DFT results

When gaseous SeH(NHtBu) (name: (tert-butylamido)hydridoselenium) is calculated with ωB97M-V//ωB97X-D3(BJ), the Se 4p share of the orbital emptied by vertical ionization is 94 % and the root-mean-square radius of the orbital emptied by vertical ionization is 1.5 Å.